Calculated properties

Ba2 O6 Sr1 Te1 (R-3, rhombohedral) by r2SCAN → highest phonon frequency ω_max 727 cm-1, average phonon frequency ⟨ω⟩ 296 cm-1, Debye temp. (from avg. phonon frequency) 567 K, widest phononic band gap 134 cm-1, ZPE 55.0 meV atom⁻¹, cv at 298 K 0.346 J/g·K
Mn1 Se2 Zn1 (P3m1, trigonal) by r2SCAN → highest phonon frequency ω_max 251 cm-1, average phonon frequency ⟨ω⟩ 151 cm-1, Debye temp. (from avg. phonon frequency) 290 K, widest phononic band gap 0 cm-1, ZPE 28.1 meV atom⁻¹, cv at 298 K 0.340 J/g·K
Fe1 Mg14 O16 Zn1 (Pmmm, orthorhombic) by r2SCAN+U → highest phonon frequency ω_max 691 cm-1, frequency of the uppermost LO branch as q → 0 685 cm-1, average phonon frequency ⟨ω⟩ 383 cm-1, Debye temp. (from avg. phonon frequency) 735 K, widest phononic band gap 0 cm-1, ZPE 71.3 meV atom⁻¹
Se4 Sn1 Sr3 (Pmm2, orthorhombic) by r2SCAN+rVV10 → highest phonon frequency ω_max 200 cm-1, frequency of the uppermost LO branch as q → 0 200 cm-1, average phonon frequency ⟨ω⟩ 112 cm-1, Debye temp. (from avg. phonon frequency) 216 K, widest phononic band gap 0 cm-1, ZPE 20.9 meV atom⁻¹
B1 Ge1 La1 O5 (P31, trigonal) by r2SCAN → highest phonon frequency ω_max 1111 cm-1, frequency of the uppermost LO branch as q → 0 1104 cm-1, average phonon frequency ⟨ω⟩ 464 cm-1, Debye temp. (from avg. phonon frequency) 890 K, widest phononic band gap 21 cm-1, ZPE 86.2 meV atom⁻¹
B1 Te1 (R-3m, rhombohedral) by r2SCAN+rVV10 → highest phonon frequency ω_max 1000 cm-1, average phonon frequency ⟨ω⟩ 352 cm-1, Debye temp. (from avg. phonon frequency) 675 K, widest phononic band gap 354 cm-1, ZPE 65.4 meV atom⁻¹, cv at 298 K 0.275 J/g·K
Ag4CuF5 (I4/m) by r2SCAN (remark: has imaginary modes; may be too low, without LO-TO splitting) → highest phonon frequency ω_max 620 cm-1
F4 Mg1 V1 (Cmmm, orthorhombic) by r2SCAN+U → highest phonon frequency ω_max 606 cm-1, frequency of the uppermost LO branch as q → 0 606 cm-1, average phonon frequency ⟨ω⟩ 306 cm-1, Debye temp. (from avg. phonon frequency) 588 K, widest phononic band gap 0 cm-1, ZPE 57.0 meV atom⁻¹
Ag3 S2 Se2 Ta1 (Cmm2, orthorhombic) by r2SCAN+rVV10 → highest phonon frequency ω_max 391 cm-1, frequency of the uppermost LO branch as q → 0 391 cm-1, average phonon frequency ⟨ω⟩ 158 cm-1, Debye temp. (from avg. phonon frequency) 303 K, widest phononic band gap 96 cm-1, ZPE 29.4 meV atom⁻¹
Mn1 O9 Sb2 Sr3 (P-3m1, trigonal) by r2SCAN+U (remark: has imaginary modes; may be too low, without LO-TO splitting) → highest phonon frequency ω_max 759 cm-1
Cu2HgSnS4 (Pmn21) by r2SCAN (remark: may be too low, without LO-TO splitting) → highest phonon frequency ω_max 353 cm-1
YGG (Y3Ga5O12) by r2SCAN → highest phonon frequency ω_max 750 cm-1, average phonon frequency ⟨ω⟩ 365 cm-1, Debye temp. (from avg. phonon frequency) 701 K, widest phononic band gap 21 cm-1, ZPE 67.9 meV atom⁻¹, cv at 298 K 0.470 J/g·K; vs measured: Debye temperature = 584 K (garnet, single crystal, from elastic constants, from measured elastic constants, Brillouin scattering)
Sb2 Se4 Sr1 (Cmcm, orthorhombic) by r2SCAN+rVV10 (remark: has imaginary modes; may be too low, without LO-TO splitting) → highest phonon frequency ω_max 209 cm-1
Ba3 Ir1 La1 O9 Ru1 (P63mc, hexagonal) by r2SCAN (remark: has imaginary modes; may be too low, without LO-TO splitting) → highest phonon frequency ω_max 775 cm-1
Ba2 Cl1 P7 (P21/m, monoclinic) by r2SCAN+rVV10 → highest phonon frequency ω_max 486 cm-1, frequency of the uppermost LO branch as q → 0 485 cm-1, average phonon frequency ⟨ω⟩ 226 cm-1, Debye temp. (from avg. phonon frequency) 433 K, widest phononic band gap 54 cm-1, ZPE 42.0 meV atom⁻¹
Al4B6O15 (R3) by r2SCAN → highest phonon frequency ω_max 1500 cm-1, frequency of the uppermost LO branch as q → 0 1500 cm-1, average phonon frequency ⟨ω⟩ 636 cm-1, Debye temp. (from avg. phonon frequency) 1219 K, widest phononic band gap 170 cm-1, ZPE 118.2 meV atom⁻¹
Cr1 Cu6 O8 (Pm-3, cubic) by r2SCAN+U → highest phonon frequency ω_max 648 cm-1, frequency of the uppermost LO branch as q → 0 626 cm-1, average phonon frequency ⟨ω⟩ 348 cm-1, Debye temp. (from avg. phonon frequency) 668 K, widest phononic band gap 0 cm-1, ZPE 64.8 meV atom⁻¹
Ag1 Hf1 S4 Y1 (Imma, orthorhombic) by r2SCAN → highest phonon frequency ω_max 349 cm-1, average phonon frequency ⟨ω⟩ 188 cm-1, Debye temp. (from avg. phonon frequency) 361 K, widest phononic band gap 0 cm-1, ZPE 35.0 meV atom⁻¹, cv at 298 K 0.319 J/g·K
Cd4 Cs1 P3 (P4/mmm, tetragonal) by r2SCAN+rVV10 → highest phonon frequency ω_max 280 cm-1, frequency of the uppermost LO branch as q → 0 277 cm-1, average phonon frequency ⟨ω⟩ 135 cm-1, Debye temp. (from avg. phonon frequency) 258 K, widest phononic band gap 0 cm-1, ZPE 25.0 meV atom⁻¹
O1 P1 Sb1 Sr4 (I4mm, tetragonal) by r2SCAN+rVV10 → highest phonon frequency ω_max 434 cm-1, frequency of the uppermost LO branch as q → 0 379 cm-1, average phonon frequency ⟨ω⟩ 152 cm-1, Debye temp. (from avg. phonon frequency) 291 K, widest phononic band gap 20 cm-1, ZPE 28.2 meV atom⁻¹
CaMn2P2 (P-3m1) by r2SCAN → highest phonon frequency ω_max 356 cm-1, average phonon frequency ⟨ω⟩ 211 cm-1, Debye temp. (from avg. phonon frequency) 405 K, widest phononic band gap 34 cm-1, ZPE 39.2 meV atom⁻¹, cv at 298 K 0.535 J/g·K
L12 Pd3Sn (Pm-3m) by r2SCAN → highest phonon frequency ω_max 209 cm-1, average phonon frequency ⟨ω⟩ 125 cm-1, Debye temp. (from avg. phonon frequency) 240 K, widest phononic band gap 0 cm-1, ZPE 23.3 meV atom⁻¹, cv at 298 K 0.220 J/g·K
Li2Ta4O11 (R-3c) by r2SCAN → highest phonon frequency ω_max 917 cm-1, frequency of the uppermost LO branch as q → 0 917 cm-1, average phonon frequency ⟨ω⟩ 371 cm-1, Debye temp. (from avg. phonon frequency) 712 K, widest phononic band gap 26 cm-1, ZPE 69.1 meV atom⁻¹
Ge1 In4 S4 (Pa-3, cubic) by r2SCAN → highest phonon frequency ω_max 330 cm-1, frequency of the uppermost LO branch as q → 0 330 cm-1, average phonon frequency ⟨ω⟩ 179 cm-1, Debye temp. (from avg. phonon frequency) 343 K, widest phononic band gap 49 cm-1, ZPE 33.3 meV atom⁻¹